Computed values

According to LDA on r²SCAN+rVV10 geometries, a shorted metal-ferroelectric-metal structure of Pca2_1 Hf$_{0.5}$Zr$_{0.5}$O$_{2}$(001) with O-terminated RuO$_{2}$(100) as top and bottom electrodes (8 cation planes thick, ordered alloy, rutile RuO2 strained to fit the film, abrupt single-domain model, polarization counted from cubic fluorite, with 1 O removed for each outermost cation at its top interface) (remark: not checked against measurements; an electrode reconstructed; sensitive to spin; such voltages were far off in lab checks, mostly with the wrong sign) has a built-in potential V$_{bi}$ (n-type Schottky barrier at the top electrode minus that at the bottom, at D = 0) of -0.38 V.
At the TASK on r²SCAN+rVV10 geometries level, a shorted parallel-plate capacitor made of (0001)-oriented WZ Al$_{0.67}$Sc$_{0.33}$N and (111)-oriented, titanium-terminated TiN electrodes (8 cation planes thick, ordered alloy with zigzag chains of the rarer cation, rock-salt TiN strained to fit the film, abrupt single-domain model, with Ru in place of the metal of the electrode's first plane at its top interface) (remark: not checked against measurements; the electrode is strained by up to 5.6%; an electrode reconstructed; such voltages were far off in lab checks, mostly with the wrong sign) shows a built-in potential V$_{bi}$ (n-type Schottky barrier at the top electrode minus that at the bottom, at D = 0) of 0.64 V.
According to r²SCAN+rVV10, a short-circuited W(110)/ZrO$_{2}$(001)/W(110) capacitor with a polar Pca2_1 film (8 cation planes thick, bcc W strained to fit the film, abrupt single-domain model, polarization counted from cubic fluorite, with 1/2 F added for each outermost cation at its top interface) (remark: not checked against measurements; such voltages were far off in lab checks, mostly with the wrong sign) has a built-in potential V$_{bi}$ (n-type Schottky barrier at the top electrode minus that at the bottom, at D = 0) of -0.20 V.
At the PBEsol on r²SCAN+rVV10 geometries level, a polar orthorhombic Hf$_{0.5}$Zr$_{0.5}$O$_{2}$(111) thin film (space group Pca2_1) with platinum (111) top and bottom electrodes shorted together (6 cation planes thick, ordered alloy, fcc Pt strained to fit the film, abrupt single-domain model, polarization counted from cubic fluorite, with 1/2 O removed for each outermost cation at its top interface) (remark: not checked against measurements; an electrode reconstructed; such voltages were far off in lab checks, mostly with the wrong sign) shows a built-in potential V$_{bi}$ (n-type Schottky barrier at the top electrode minus that at the bottom, at D = 0) of -0.21 V.